DFT results

Within r²SCAN with hybrid band edges, the a-Ti0.7Sc0.3O1.85/In2AsP interface (remark: a learned potential made the glass; this method failed its lab check) is found to have a conduction band offset (insulator relative to the semiconductor) of 1.786 eV and a valence band offset (hole barrier) of 2.351 eV. Within r²SCAN with HSE06 band edges, the Zr5Ge3/InP (110) interface (remark: this method failed its lab check) is found to have an Ec − EF at the interface of 0.17 eV and an EF − Ev at the interface of 1.17 eV. Within r²SCAN+rVV10 with HSE06 band edges, bcc W (111) deposited on PbTi3O7 (001) (remark: this method failed a lab check: a barrier's change between two metals on one substrate) is found to have an Ec − EF at the interface of 0.54 eV and an EF − Ev at the interface of 2.75 eV. the PdSn/c-BN (110) interface was studied in r²SCAN with HSE06 band edges (remark: this method failed its lab check), where its Ec − EF at the interface equals 2.42 eV and its EF − Ev at the interface equals 3.36 eV. Within r²SCAN+rVV10 with HSE06 band edges, TbAs (100) deposited on ScAlN2 (110) [wurtzite (10-10)] (remark: this method failed a lab check: a barrier's change between two metals on one substrate; 4f levels left out) is found to have an Ec − EF at the interface of 2.05 eV and an EF − Ev at the interface of 2.16 eV. Within r²SCAN with HSE06 band edges, the HfNi2Ga/BAs (110) interface (remark: this method failed its lab check) is found to have an Ec − EF at the interface of 1.60 eV and an EF − Ev at the interface of 0.16 eV. Re (0001) on a Li-terminated γ-LiAlO2-structured LiAlO2 (101) substrate was studied in r²SCAN+rVV10 with HSE06 band edges, where its Ec − EF at the interface equals 2.73 eV. the HfNi2Ga/CdSe (000-1) interface was studied in r²SCAN with HSE06 band edges (remark: this method failed its lab check), where its Ec − EF at the interface equals 0.08 eV and its EF − Ev at the interface equals 1.33 eV. Within r²SCAN+rVV10 with HSE06 band edges, Ir(111) on GaN(11−20) (wurtzite structure) is found to have an Ec − EF at the interface of 1.51 eV. As measured, Ir on GaN has a Schottky barrier for electrons of 0.69 eV. the Zr2Ga/GaSb (100) interface was studied in r²SCAN with HSE06 band edges (remark: this method failed its lab check), where its Ec − EF at the interface equals 0.34 eV and its EF − Ev at the interface equals 0.20 eV. Within r²SCAN with HSE06 band edges, the VSi2/Si (110) interface, with Au segregation (remark: this method failed its lab check) is found to have an Ec − EF at the interface of 0.61 eV and an EF − Ev at the interface of 0.50 eV. Lu5Si3 on Si(111), with segregated F was studied in r²SCAN with HSE06 band edges (remark: this method failed its lab check), where its Ec − EF at the interface equals 0.12 eV and its EF − Ev at the interface equals 1.00 eV. Within r²SCAN+rVV10 with HSE06 band edges, single-layer PdSe2 in contact with NbSe2 (remark: this method failed a lab check: a barrier's change between two contacts, against spectra) is found to have an Ec − EF at the interface of 1.679 eV and an EF − Ev at the interface of 0.566 eV. Na(110) on YF3(001) (β-YF3 structure) was studied in r²SCAN+rVV10 with HSE06 band edges, where its Ec − EF at the interface equals 2.27 eV. the V3Rh/AlGaAs2 (001) interface was studied in r²SCAN with HSE06 band edges (remark: this method failed its lab check), where its Ec − EF at the interface equals 1.03 eV and its EF − Ev at the interface equals 0.70 eV. the LaSi2/F-terminated diamond (111) interface was studied in r²SCAN with HSE06 band edges (remark: this method failed its lab check), where its Ec − EF at the interface equals 0.33 eV and its EF − Ev at the interface equals 4.97 eV. Pm (0001) deposited on MgCN2 (01-12) was studied in r²SCAN+rVV10 with HSE06 band edges (remark: this method failed a lab check: a barrier's change between two metals on one substrate; 4f levels left out), where its Ec − EF at the interface equals 1.38 eV and its EF − Ev at the interface equals 3.65 eV. Within r²SCAN with HSE06 band edges, the NbRh/α-Ga2O3 (11-20) interface (remark: this method failed its lab check) is found to have an Ec − EF at the interface of 0.75 eV and an EF − Ev at the interface of 3.87 eV. Within r²SCAN+rVV10 with HSE06 band edges, P4/mmm TiAlN2(001) [rock salt (100)] on R-3m RbLaO2(10-14) (remark: this method failed a lab check: a barrier's change between two metals on one substrate) is found to have an Ec − EF at the interface of 0.66 eV and an EF − Ev at the interface of 4.09 eV. Within r²SCAN+rVV10 with HSE06 band edges, Pnnm CuSe2(010) on Pnma Rb2ZnCl4(010) (remark: this method failed a lab check: a barrier's change between two metals on one substrate) is found to have an Ec − EF at the interface of 3.07 eV and an EF − Ev at the interface of 2.89 eV. the Zr2Rh/Ge (100) interface was studied in r²SCAN with HSE06 band edges (remark: this method failed its lab check), where its Ec − EF at the interface equals 0.62 eV and its EF − Ev at the interface equals 0.04 eV. the Cr3Si/BeTe (001) interface was studied in r²SCAN with HSE06 band edges (remark: this method failed a lab check: a barrier's change between two contacts on one III–V crystal; this method failed a lab check: a barrier's change between two nitrides or other such compounds on Si or Ge), where its Ec − EF at the interface equals 2.30 eV and its EF − Ev at the interface equals 0.10 eV. Au (111) deposited on Ba2ZnO3 (010) was studied in r²SCAN+rVV10 with HSE06 band edges (remark: this method failed a lab check: a barrier's change between two metals on one substrate), where its Ec − EF at the interface equals 3.63 eV and its EF − Ev at the interface equals 0.84 eV. Ag (111) on a wurtzite-structured ZnO (11−20) substrate was studied in r²SCAN+rVV10 with HSE06 band edges, where its Ec − EF at the interface equals 0.36 eV. In experiments on Ag on ZnO, the Schottky barrier for electrons is 0.89 eV ((11-20) face, 298 K, n-type, MOCVD epitaxial film, I-V-T). Within r²SCAN with hybrid band edges, the a-Ge0.9Al0.1O1.95/GaN interface (remark: a learned potential made the glass; this method failed a lab check: barrier for electrons) is found to have a conduction band offset (insulator relative to the semiconductor) of 1.208 eV. Within r²SCAN+rVV10 with HSE06 band edges, monolayer SnS on Mo(111) (remark: the sheet didn't stay whole; this method failed a lab check: a barrier's change between two contacts, against spectra) is found to have an Ec − EF at the interface of 0.638 eV and an EF − Ev at the interface of 1.50 eV. the MgRh/3C-SiC (100) interface was studied in r²SCAN with HSE06 band edges (remark: this method failed its lab check), where its Ec − EF at the interface equals 1.20 eV and its EF − Ev at the interface equals 1.02 eV. Within r²SCAN with HSE06 band edges, the NbIr/α-Ga2O3 (11-20) interface (remark: this method failed its lab check) is found to have an Ec − EF at the interface of 0.92 eV and an EF − Ev at the interface of 3.70 eV. the Rh3Te2/Si (100) interface was studied in r²SCAN with HSE06 band edges (remark: this method failed its lab check), where its Ec − EF at the interface equals 0.58 eV and its EF − Ev at the interface equals 0.54 eV. Within r²SCAN+rVV10 with HSE06 band edges, TiSi (001) deposited on YVO4 (100) (remark: this method failed a lab check: a barrier's change between two metals on one substrate) is found to have an Ec − EF at the interface of 0.34 eV and an EF − Ev at the interface of 4.11 eV. Fd-3m YNi2(110) on F-43m InP(110) was studied in r²SCAN+rVV10 with HSE06 band edges (remark: this method failed a lab check: a barrier's change between two metals on one substrate), where its Ec − EF at the interface equals 0.47 eV and its EF − Ev at the interface equals 0.91 eV. Ir (001) on a sinoite-structured Si2N2O (110) substrate was studied in r²SCAN+rVV10 with HSE06 band edges, where its Ec − EF at the interface equals 4.38 eV.